Calculated properties

[ωB97M-V/C-PCM//B3LYP-D4] aqueous oxidation of the Si-H bond of Si(OH)3-H by H2O2 with F⁻, cluster + 3 explicit waters, 1 mol dm⁻³ etchant as a preassociated complex, competing non-lowest path, multistep oxidation (remark: this method missed its lab check; probably too high, as this functional overestimates saddles with a long O-O bond): ΔG‡ at 25 °C (maximum rise in G from the reactants or any prior minimum) = 105.2 kJ/mol
[r2SCAN-D4/SMD//B3LYP-D4] the aqueous cleavage of the Si-O bond of Si(OH)3-OSn(OH)3 (a cluster model of a silicate of Sn) by OH⁻, 3 further explicit waters, etchant at 1 mol/L, associative path (remark: this method missed its lab check; the metal has fewer neighbors than in many solids, so may react far more easily than its film; the metal may hold too few waters; forms with a further bridge, which can be much lower, were left out): ΔG‡ at 25 °C (maximum rise in G from the reactants or any prior minimum) = 70.2 kJ/mol, log₁₀(k_TST/s⁻¹) per bond (25 °C, [etchant] = 1 M) = 0.5
[LC-ωPBE-D3(BJ)/SMD//B3LYP-D4] aqueous Si-N scission of Si(NHSiH3)2(NH2)-NHSiH3 (SiN cluster model) by 2 HF, associative mechanism, 3 additional explicit waters, preformed etchant complex at 1 mol/L (remark: this method missed its lab check; ωB97M-V's Si-N barriers are far below those from measured etch rates): ΔG‡ at 25 °C (maximum rise in G from the reactants or any prior minimum) = 39.5 kJ/mol, log10 of the Eyring rate constant per bond (s⁻¹) at 25 °C and 1 M preassociated etchant = 5.9
[PBE0-D3(BJ)/SMD//B3LYP-D4] the aqueous oxidation of the Si-H bond of SiH2(SiH3)-H (a cluster model of silicon) by H2O2 with F⁻, 3 further explicit waters, etchant at 1 mol/L, its parts already together, an alternative to the lowest path found, multistep oxidation (remark: this method missed its lab check): ΔG‡ at 25 °C (maximum rise in G from the reactants or any prior minimum) = 112.1 kJ/mol
[ωB97M-V/C-PCM//B3LYP-D4] aqueous cleavage of the Si-Si bond of SiH(OSiH3)2-SiH3 (a cluster model of silicon's native oxide) by HF2⁻ with NH4⁺, associative mechanism, 3 additional explicit waters, preformed etchant complex at 1 mol/L (remark: this method missed its lab check; B3LYP-D4 and ωB97M-V disagree, so the saddle may be misplaced): ΔG‡ at 25 °C (maximum rise in G from the reactants or any prior minimum) = 81.0 kJ/mol, log10 of the Eyring rate constant per bond (s⁻¹) at 25 °C and 1 M preassociated etchant = -1.4
[DLPNO-CCSD(T)/CBS//B3LYP-D4 plus ωB97M-V/SMD solvation] the aqueous cleavage of the Si-N bond of Si(NH2)(OH)2-NH2 (a cluster model of silicon nitride) by HO2⁻ (keeping its O-O bond), 3 further explicit waters, etchant at 1 mol/L, an alternative to the lowest path found, associative path (remark: this method missed its lab check; ωB97M-V's Si-N barriers are far below those from measured etch rates): ΔG‡ at 25 °C (maximum rise in G from the reactants or any prior minimum) = 45.0 kJ/mol
[PBE0-D3(BJ)/SMD//B3LYP-D4] Si–Ge bond cleavage in SiH2(OH)-GeH3 (a cluster model of SiGe) by NH2O⁻ in aqueous solution, plus 3 explicit H2O, etchant conc. 1 M, proceeding associatively (remark: this method missed its lab check; ωB97M-V's barriers for Ge and SiGe are far above those from measured etch rates): ΔG‡ at 25 °C (maximum rise in G from the reactants or any prior minimum) = 33.7 kJ/mol, log₁₀(k_TST/s⁻¹) per bond (25 °C, [etchant] = 1 M) = 6.9
[DLPNO-CCSD(T)/CBS//B3LYP-D4 plus ωB97M-V/SMD solvation] oxidation of the Si–H bond in SiH2(OH)-H by H2O2 in aqueous solution, 3 additional explicit water molecules, 1 M etchant, stepwise oxidation (remark: this method missed its lab check): ΔG‡ at 25 °C (maximum rise in G from the reactants or any prior minimum) = 119.8 kJ/mol, log₁₀(k_TST/s⁻¹) per bond (25 °C, [etchant] = 1 M) = -8.2
[r2SCAN-D4/SMD//B3LYP-D4] aqueous-phase attack of the H2PO4⁻ ion that cleaves the Si–N bond of Si(OH)2F-NHSiH3 (a cluster representing silicon nitride), plus 3 explicit H2O, etchant conc. 1 M, proceeding associatively (remark: this method missed its lab check; ωB97M-V's Si-N barriers are far below those from measured etch rates): ΔG‡ at 25 °C (maximum rise in G from the reactants or any prior minimum) = 33.0 kJ/mol, log₁₀(k_TST/s⁻¹) per bond (25 °C, [etchant] = 1 M) = 7.0
[PBE0-D3(BJ)/SMD//B3LYP-D4] the aqueous cleavage of the Ge-Ge bond of GeH(GeH3)(OH)-GeH3 (a cluster model of germanium) by NH2O⁻, 3 further explicit waters, etchant at 1 mol/L, associative path (remark: this method missed its lab check; ωB97M-V's barriers for Ge and SiGe are far above those from measured etch rates): ΔG‡ at 25 °C (maximum rise in G from the reactants or any prior minimum) = 73.5 kJ/mol, log₁₀(k_TST/s⁻¹) per bond (25 °C, [etchant] = 1 M) = -0.1
[PBE0-D3(BJ)/SMD//B3LYP-D4] the aqueous cleavage of the Si-O bond of Si(OH)3-OSi(OH)3 (a cluster model of SiO2) by H3PO4, 4 further explicit waters, etchant at 1 mol/L, associative path (remark: this method missed its lab check): ΔG‡ at 25 °C (maximum rise in G from the reactants or any prior minimum) = 64.7 kJ/mol, log₁₀(k_TST/s⁻¹) per bond (25 °C, [etchant] = 1 M) = 1.5
[ωB97M-V/C-PCM//B3LYP-D4] aqueous Si-Ge scission with the HF/H3O⁺ pair as the etchant (Si(GeH3)3-GeH3 cluster for SiGe), adduct-free direct pathway, 1 M etchant as a preformed complex, 3 added explicit waters (remark: this method missed its lab check; ωB97M-V's barriers for Ge and SiGe are far above those from measured etch rates): ΔG‡ at 25 °C (maximum rise in G from the reactants or any prior minimum) = 176.4 kJ/mol, log10 of the Eyring rate constant per bond (s⁻¹) at 25 °C and 1 M preassociated etchant = -18.1
[ωB97M-V/C-PCM//B3LYP-D4] Si–Ge bond cleavage in Si(GeH3)(OH)2-GeH3 (a cluster model of SiGe) by HF2⁻ in aqueous solution, plus 6 explicit H2O, etchant conc. 1 M, proceeding associatively (remark: this method missed its lab check; ωB97M-V's barriers for Ge and SiGe are far above those from measured etch rates): ΔG‡ at 25 °C (maximum rise in G from the reactants or any prior minimum) = 45.2 kJ/mol, log₁₀(k_TST/s⁻¹) per bond (25 °C, [etchant] = 1 M) = 4.9
[r2SCAN-D4/SMD//B3LYP-D4] the aqueous cleavage of the Si-O bond of Si(NH2)(OH)2-OSiH3 (a cluster model of silicon oxynitride) by HO2⁻ (keeping its O-O bond), 3 further explicit waters, etchant at 1 mol/L, associative path (remark: this method missed its lab check): ΔG‡ at 25 °C (maximum rise in G from the reactants or any prior minimum) = 44.4 kJ/mol, log₁₀(k_TST/s⁻¹) per bond (25 °C, [etchant] = 1 M) = 5.0
[r2SCAN-D4/SMD//B3LYP-D4] the aqueous cleavage of the Si-N bond of Si(OH)F2-NHSiH3 (a cluster model of silicon nitride) by HF with HCl, 3 further explicit waters, etchant at 1 mol/L, its parts already together, associative path (remark: this method missed its lab check; ωB97M-V's Si-N barriers are far below those from measured etch rates): ΔG‡ at 25 °C (maximum rise in G from the reactants or any prior minimum) = 41.0 kJ/mol, log10 of the Eyring rate constant per bond (s⁻¹) at 25 °C and 1 M preassociated etchant = 5.6
[LC-ωPBE-D3(BJ)/SMD//B3LYP-D4] aqueous Si-O scission with H3PO4 as the etching species (Si(OSiH3)(OH)2-OSiH3 cluster for SiO2), plus 6 explicit H2O, etchant conc. 1 M, proceeding associatively (remark: this method missed its lab check): ΔG‡ at 25 °C (maximum rise in G from the reactants or any prior minimum) = 72.4 kJ/mol, log₁₀(k_TST/s⁻¹) per bond (25 °C, [etchant] = 1 M) = 0.1
[DLPNO-CCSD(T)/CBS//B3LYP-D4 plus ωB97M-V/SMD solvation] Si–Ge bond cleavage in SiH2(GeH3)-GeH3 (a cluster model of SiGe) by OH⁻ in aqueous solution, no further explicit waters, etchant at 1 mol/L, associative path (remark: this method missed its lab check; with so few waters the barrier may be far off; ωB97M-V's barriers for Ge and SiGe are far above those from measured etch rates): ΔG‡ at 25 °C (maximum rise in G from the reactants or any prior minimum) = 33.4 kJ/mol, log₁₀(k_TST/s⁻¹) per bond (25 °C, [etchant] = 1 M) = 7.0
[ωB97M-V/SMD//B3LYP-D4] the aqueous cleavage of the Ti-O bond of Ti(OH)3-OTi(OH)3 (a cluster model of TiO2) by NH3, 3 further explicit waters, etchant at 1 mol/L, a path on which the metal first binds the new group (remark: this method missed its lab check; B3LYP-D4 and ωB97M-V disagree, so the saddle may be misplaced; the metal has fewer neighbors than in many solids, so may react far more easily than its film; the metal may hold too few waters; ωB97M-V's barriers on metals are below measured ones; forms with a further bridge, which can be much lower, were left out): ΔG‡ at 25 °C (maximum rise in G from the reactants or any prior minimum) = 40.7 kJ/mol, log₁₀(k_TST/s⁻¹) per bond (25 °C, [etchant] = 1 M) = 5.7
[LC-ωPBE-D3(BJ)/SMD//B3LYP-D4] aqueous oxidation of the Si-H bond of Si(OSiH3)(SiH3)2-H (a cluster model of silicon's native oxide) by H2O2 with F⁻, multi-step oxidation pathway, 3 extra explicit waters, 1 mol L⁻¹ pre-associated etchant (remark: this method missed its lab check): ΔG‡ at 25 °C (maximum rise in G from the reactants or any prior minimum) = 120.0 kJ/mol, log10 of the Eyring rate constant per bond (s⁻¹) at 25 °C and 1 M preassociated etchant = -8.2
[LC-ωPBE-D3(BJ)/SMD//B3LYP-D4] reaction SiH2(SiH3)-SiH3 + HF2⁻ (Si-Si cleavage, aqueous, Si cluster model), no further explicit waters, etchant at 1 mol/L, an alternative to the lowest path found, direct path with no adduct (remark: this method missed its lab check; with so few waters the barrier may be far off): ΔG‡ at 25 °C (maximum rise in G from the reactants or any prior minimum) = 95.6 kJ/mol
[r2SCAN-D4/SMD//B3LYP-D4] Si–H bond of the SiGe model cluster SiH(GeH3)2–H oxidized by aqueous H2O2 in the presence of F⁻, multi-step oxidation pathway, 3 extra explicit waters, 1 mol L⁻¹ pre-associated etchant (remark: this method missed its lab check): ΔG‡ at 25 °C (maximum rise in G from the reactants or any prior minimum) = 80.1 kJ/mol, log10 of the Eyring rate constant per bond (s⁻¹) at 25 °C and 1 M preassociated etchant = -1.2
[ωB97M-V/SMD//B3LYP-D4] Si(OSiH3)2(OH)–OH + H2O (aqueous Si–O cleavage assisted by H3PO4, SiO2 cluster model), plus 3 explicit H2O, etchant conc. 1 M, proceeding associatively (remark: this method missed its lab check): ΔG‡ at 25 °C (maximum rise in G from the reactants or any prior minimum) = 80.6 kJ/mol, log₁₀(k_TST/s⁻¹) per bond (25 °C, [etchant] = 1 M) = -1.3, decimal logarithm of the second-order Eyring rate coefficient per bond in dm³ mol⁻¹ s⁻¹ at 25 °C and infinite dilution = -1.3
[PBE0-D3(BJ)/SMD//B3LYP-D4] the aqueous oxidation of the Si-Ge bond of SiF3-Ge(SiH3)3 (a cluster model of SiGe) by HO2⁻, 3 further explicit waters, etchant at 1 mol/L, an alternative to the lowest path found, multistep oxidation (remark: this method missed its lab check; ωB97M-V's barriers for Ge and SiGe are far above those from measured etch rates): ΔG‡ at 25 °C (maximum rise in G from the reactants or any prior minimum) = 23.8 kJ/mol
[ωB97M-V/SMD//B3LYP-D4] Ti(OH)3–OTi(OH)3 + H2O (aqueous Ti–O cleavage assisted by NH3, TiO2 cluster model), 3 more waters included explicitly, 1 mol dm⁻³ etchant, proceeds by hydrolysis (remark: this method missed its lab check; B3LYP-D4 and ωB97M-V disagree, so the saddle may be misplaced; the metal has fewer neighbors than in many solids, so may react far more easily than its film; the metal may hold too few waters; ωB97M-V's barriers on metals are below measured ones; forms with a further bridge, which can be much lower, were left out): ΔG‡ at 25 °C (maximum rise in G from the reactants or any prior minimum) = 29.1 kJ/mol, log₁₀(k_TST/s⁻¹) per bond (25 °C, [etchant] = 1 M) = 7.7